First-principles data

amorphous oxide with a metal composition of In:Ga:Zn = 5:1:3, Zn atom (neighbours O at 2.02, 2.03, 2.10, 2.16 and 2.42 Å; H at 1.74 Å; nearest metal Zn at 2.98 Å; 1.74 Å from the defect) at interstitial H (charge 0; as H on metal; nearest metals Zn at 1.7 Å, In at 2.7 Å, In at 2.9 Å, Zn at 2.9 Å and In at 3.5 Å) by LAK on r2SCAN geometries (remark: a learned potential made the glass; the structure isn't a minimum in HSE06; this form is never the stable one in HSE06) → N$_s$↑ − N$_s$↓ in the atom's PAW sphere -0.002 electrons, α minus β p-electron population in the atom's PAW sphere 0.012 electrons, on-site d spin population (PAW sphere) 0.074 electrons
a-InGaZnO$_4$, O atom (neighbours Ga at 1.81 Å (which has 4 O), Zn at 1.92 Å (4 O), Zn at 2.04 Å (5 O); 2.57 Å from the defect) at interstitial H (charge 0; as H on metal; nearest metals Zn at 1.7 Å, In at 2.2 Å, Ga at 2.7 Å, Ga at 3.1 Å and Ga at 3.2 Å) by r²SCAN (remark: a learned potential made the glass; the structure isn't a minimum in HSE06; this form is never the stable one in HSE06) → N$_s$↑ − N$_s$↓ in the atom's PAW sphere 0.002 electrons, α minus β p-electron population in the atom's PAW sphere 0.121 electrons
amorphous In-Ga-Zn oxide (In:Ga:Zn = 1:1:4), Zn atom (neighbours O at 1.88, 1.98, 2.00 and 2.01 Å; nearest metal Ga at 2.92 Å; 2.54 Å from the defect) at an O vacancy holding two H (charge +1; as two H on metals; the missing O was bonded to 1 In and 3 Zn; nearest metals Zn at 1.8 Å, Zn at 1.9 Å, Zn at 2.1 Å, In at 2.6 Å and Ga at 3.2 Å) by LAK on r2SCAN geometries (remark: a learned potential made the glass; this form is never the stable one in HSE06) → N$_s$↑ − N$_s$↓ in the atom's PAW sphere -0.002 electrons, α minus β p-electron population in the atom's PAW sphere -0.002 electrons, on-site d spin population (PAW sphere) 0.001 electrons
amorphous InGaO_x (In/Ga = 2/1), O atom (neighbours In at 2.07 Å (which has 6 O), In at 2.20 Å (6 O), In at 2.24 Å (6 O), In at 2.42 Å (5 O); 2.53 Å from the defect) at an O vacancy (charge +1; the missing O was bonded to 2 In and 1 Ga; nearest metals Ga at 1.9 Å, In at 2.0 Å, In at 2.7 Å, In at 3.3 Å and In at 3.5 Å) by HSE06 on r2SCAN geometries (remark: a learned potential made the glass; it may ionize in a larger cell; this form is never the stable one in HSE06) → N$_s$↑ − N$_s$↓ in the atom's PAW sphere 0.007 electrons, α minus β p-electron population in the atom's PAW sphere 0.041 electrons